Calculations on Ru(CO)4 adsorbed on Al-terminated RuAl(100) precovered with 3.7 C2H5 per nm² (1.07 nm² cell) with optB88-vdW//rev-vdW-DF2 (remark: the same calculation in rev-vdW-DF2 missed its lab check on clean surfaces; it may split as it lands) yield an adsorption energy E_ads (negative = bound) of -2.31 eV and a change in E_ads with respect to the pristine surface (positive = less strongly bound) of 0.79 eV.
With r2SCAN+rVV10, we obtain for the reaction Ru(EtCp)2 → C14H17Ru* + H* (by C-H scission; Ru(EtCp)2 = bis(ethylcyclopentadienyl)ruthenium) at a full inhibitor layer of trimethoxy(propyl)silane (bound by Si(nPr)(OMe)3 → SiC6H15O3* + ½ H2; 1.9 per nm²), less one molecule per cell, on clean (0001) surface of ruthenium (lateral cell area: 1.57 nm²) a C–H distance between the reacting atoms in the transition state of 1.37 Å, a H–Ru distance between the reacting atoms in the transition state of 1.74 Å and a C–Ru distance between the reacting atoms in the transition state of 2.20 Å.
Calculations on a vacancy of Ge next to interstitial H in diamond-cubic Ge [Fd-3m] (at the measured lattice, charge -3, C3v symmetry, atom: the defect's H, with 1 Ge as neighbours) with r²SCAN (remark: the cell may be too small) yield an on-site IFC along the stiffest principal axis (rest of the lattice fixed) of 14.9 eV/Å², a self-force constant along the middle principal axis with the rest of the lattice frozen of 0.73 eV/Å², an on-site IFC (softest axis, other atoms fixed) of 0.70 eV/Å² and a harmonic zero-point energy difference (H minus D) of 52 meV.
With B2GP-PLYP-D3(BJ)//ωB97X-D3(BJ), we obtain for the gas-phase dissociation GeHBr2 → GeBr2 + H (remark: not checked against measurements) an energy required to break the bond at T = 0 K of 1.29 eV.
Calculations on the reaction SiCl3F* → SiCl2F* + Cl* on Si-terminated Mo5Si3(110) with RPBE//rev-vdW-DF2 (remark: not checked against measurements) yield an energy change of the surface reaction, each species adsorbed on its own of -0.84 eV.
Calculations on NH2NH adsorbed on Mo(110) precovered with 1.7 PhEt per nm² (1.75 nm² cell, PhEt: ethylbenzene) with optB88-vdW//rev-vdW-DF2 (remark: the same calculation in rev-vdW-DF2 missed its lab check on clean surfaces; the search may have missed a lower arrangement of the layer) yield a formation energy ΔEf with respect to gaseous NH3 and H2 of -0.16 eV.
Calculations on a tin-on-hafnium substitution in m-HfO2 (lowest-energy configuration for each charge state) with HSEsol (remark: not checked against measurements) yield a minimum principal component of the elastic dipole tensor for q = 0 (positive = expansive) of -2.4 eV, a median of the three elastic dipole tensor eigenvalues for the defect with charge 0 (positive when the crystal tends to expand) of -0.3 eV and an elastic dipole tensor, max. principal value (q = 0, > 0 for expansion) of 1.9 eV.
With HSE06, we obtain for La substitutional at the W site of freestanding single-layer 2H-WS2 (remark: such values missed their lab check) a (0/-) charge transition level above the VBM of 1.08 eV, a (0/-) charge transition level below the CBM of 1.28 eV, a (0/-1) charge transition level relative to the vacuum level of -5.04 eV, a (-/2-) charge transition level above the VBM of 2.05 eV, a (-/2-) charge transition level below the CBM of 0.31 eV and a (-1/-2) charge transition level relative to the vacuum level of -4.06 eV.
With CCSD(T)//ωB97X-D3(BJ), we obtain for the gas-phase dissociation BH2Et → BH2 + C2H5 (remark: not checked against measurements) an energy required to break the bond at T = 0 K of 4.33 eV.
With transition-state theory on ωB97M-V//PBE0-D3(BJ), we obtain for the gas-phase reaction Al(hfac)3 + H2O → Al(OH)(hfac)2 + Hhfac (hfac: hexafluoroacetylacetonato) (remark: not checked against measurements; the saddle lies below the separated products; the barrier from the reactants' complex may be much higher) a log10 of the effective first-order rate constant in s⁻¹ for 100 Pa of coreactant at 200 °C of -6.9, a log10 of the effective first-order rate constant in s⁻¹ for 100 Pa of coreactant at 300 °C of -5.2 and a log10 of the effective first-order rate constant in s⁻¹ for 100 Pa of coreactant at 400 °C of -4.0.
With LDA on r2SCAN+rVV10 geometries, we obtain for an O vacancy at the 180° domain wall on (21-30) in wurtzite ZnO (IDB* domain wall, kink-to-kink distance 2½ cells, step carried by the kinks already present, charge state q = 0, planar defect density of 1 per 89 Å² of wall) (remark: not checked against measurements) a trapping energy of the defect at the domain wall, positive if attractive of 0.108 eV and an absolute energy difference between the two domains of 0.001 eV.
Calculations on the reaction O-H* + AlMe2(OiPr) → O-AlMe(OiPr)* + CH4 (first ligand exchange) on hydroxylated monoclinic ZrO2(001), with 7.5 bridging OH per nm² (1.07 nm² cell) with RPBE//r2SCAN+rVV10 (remark: r2SCAN+rVV10 missed its lab check on barriers) yield an energy barrier measured from the adsorbed state of 0.60 eV, an energy of the transition state above the separated reactants of -0.04 eV and a reverse barrier height with respect to the products in their adsorbed state of 1.31 eV.
Calculations on one Br atom on free-standing monolayer h-BN with a divacancy with RPBE-D3(0) on r2SCAN+rVV10 geometries (remark: barely checked against measurements) yield an atomic binding energy at the strongest binding site (free-atom reference, exothermic positive) of 3.01 eV, an energy relative to ½ Br2 (at its deepest site) of -1.90 eV and an energy relative to an adatom on the pristine sheet (at its deepest site) of -2.53 eV.
With r²SCAN, we obtain for a Zn atom (bonded to 4 O; 3.63 Å from the defect) at interstitial H (charge -1; as a hydroxyl; nearest metals Zn at 2.3 Å, Zn at 2.3 Å, Zn at 2.6 Å, Zn at 2.7 Å and Zn at 2.9 Å) in amorphous oxide of In and Zn in the atomic ratio 1:5 (remark: such values missed their lab check; a learned potential made the glass; it may ionize in a larger cell; metals trap two of the electrons, and in HSE06 such forms are almost never as stable as charge +1) a C_Q(⁶⁷Zn) of 19.3 MHz and an EFG asymmetry parameter η of 0.76.
With PBE0-D3(BJ)//ωB97X-D3(BJ), we obtain for the unimolecular decomposition of MoCl2(OH)(g) to MoCl(OH)(g) and Cl(g) (remark: not checked against measurements) an energy required to break the bond at T = 0 K of 4.15 eV.
With rev-vdW-DF2, we obtain for the loss of one H atom from adsorbed AlH(CH3)2 to the Al/Co-terminated CoAl(110) surface, leaving Al(CH3)2* and H* (remark: it probably has a faster way to split) a TS Al···H distance (bond cleavage) of 2.33 Å, a magnitude of the TS imaginary frequency with the slab atoms held fixed of 385 cm⁻¹, a net adsorbate charge at the transition state from Bader analysis of 0.18 e and an E_ZPE(TS) − E_ZPE(IS) of -0.05 eV.